monolayer of MoS2, then modified (S replaced by Cl: 1.4 per nm²), recoil ejection of Cl from the surface, kick along the outward normal to the Cl atom, which has 3 Cl-Mo bonds to the surface and is outermost, 1.40 nm² cell at 0 K by r²SCAN -> mean length of its Cl-Mo bonds to the surface (before the kick) 2.57 Å, Bader charge of the kicked Cl (before the kick) -0.50 e, mean Bader charge of the Mo bonded to it (before the kick) 1.10 e